{"formula": "CsNaNbCl6", "sg": "P-31c", "xc": "HSE06", "calculated band gap [eV]": 1.6}